Computed values

crystal  system  functional  remark  result
4H-SiC(0001) with one OH on every top-layer Si atom  ordered monolayer of the silanetriol C11H27NO3Si (O-H* + R-Si(OH)3 → O-Si(OH)2R* + H2O, R = 11-aminoundecyl)  rev-vdW-DF2  not checked against measurements; on the hexagonally stacked one of this polytype's two terraces; the silanes aren't cross-linked; a small difference, which magnifies errors  reaction energy ΔE$_r$ per molecule inserted into the monolayer (from 3.49 to 4.07 molecules/nm², negative if downhill) -1.4 eV; reaction energy ΔE$_r$ per molecule inserted into the monolayer (from 4.07 to 4.88 molecules/nm², negative if downhill) 1.9 eV
bilayer of GaSe-type GaInTe2 (Te-Ga-In-Te from the bottom) in AbbA CaaC stacking  sites lettered from the bottom, anions in capitals  rev-vdW-DF2 with spin-orbit coupling  not checked against measurements  vacuum-aligned VBM (upper-side vacuum as zero, at 0.12 of the Γ-to-K path) -5.105 eV; layer-projected weight of the valence band maximum (VBM) on layer 1 from the bottom 42 %; layer-projected weight of the valence band maximum (VBM) on layer 2 from the bottom 58 %; conduction band minimum at Γ relative to the top vacuum level -4.432 eV; projected weight of the lowest-energy conduction band state on layer 1 from the bottom 52 %; projected weight of the lowest-energy conduction band state on layer 2 from the bottom 48 %
baddeleyite (ZrO$_2$)  platinum replacing zirconium, charge +2, spin 1, about C1 symmetry, nucleus: Pt with 6 O at 1.93 to 1.98 Å, part of the defect, 1.96 Å from the atom with the most spin  r2SCAN on HSE06 geometries  a lower, rearranged state exists  spin-up minus spin-down electron count in the atom's Voronoi cell 0.579 electrons
water-induced Ge–Se bond scission in aqueous GeH$_2$(OH)-SeGeH$_3$ (a molecular model of GeSe)  3 further explicit waters, in pure water, direct path with no adduct  ωB97M-V/SMD//B3LYP-D4  this method missed its lab check  Gibbs free energy of the reactant complex relative to the separated reactants at 25 °C 15.8 kJ mol⁻¹; free-energy barrier from the separated reactants for Ge–O bond formation and Ge–Se bond cleavage with hydrogen transfer at 25 °C 74.2 kJ mol⁻¹; ΔG(separated reactants → product complex) at 25 °C 59.6 kJ mol⁻¹
ferroelectric SrBi$_2$Ta$_2$O$_9$  interstitial cobalt  r2SCAN with HSE06 band edges  a lower state may be missing; less sure for a partly filled d or f shell; an unsure finite-size correction; the host's gap is unsure  E(5+/4+) - E$_{VBM}$ 0.83 eV; E$_{CBM}$ - E(5+/4+) 2.94 eV
amorphous In-Ga oxide (In:Ga = 3:1)  In atom (with a share of the trapped electrons; neighbours O at 2.18, 2.22, 2.24 and 2.26 Å; nearest metal In at 2.94 Å; 1.61 Å from the defect) at an O vacancy (charge 0; the missing O was bonded to 3 In; nearest metals In at 1.6 Å, In at 1.8 Å, In at 2.3 Å, Ga at 3.6 Å and In at 3.8 Å)  LAK on r2SCAN geometries  such values missed their lab check, which had only other elements; a learned potential made the glass; the sign means little, as η is near 1  nuclear quadrupole interaction constant C_Q(¹¹⁵In) -169 MHz; asymmetry η$_Q$ of the quadrupole coupling tensor 0.82
a-InZnO (In:Zn = 2:1)  In atom (bonded to 4 O; to 5 O without the defect; 2.78 Å from the defect) at an O vacancy (charge +2; the missing O was bonded to 3 In and 1 Zn; nearest metals In at 2.3 Å, Zn at 2.4 Å, In at 2.7 Å, In at 2.8 Å and In at 3.0 Å)  LAK on r2SCAN geometries  such values missed their lab check, which had only other elements; a learned potential made the glass; includes a lasting rearrangement of the glass  nuclear quadrupole interaction constant C_Q(¹¹⁵In) -262 MHz
θ-CuAl$_2$(101), Al/Cu-terminated, covered by an atomic F adlayer  1.41 nm² cell  r2SCAN+rVV10//rev-vdW-DF2  not checked against measurements  average formation energy per adsorbate at a coverage of 0.7 nm⁻², relative to gas-phase F$_2$ -4.51 eV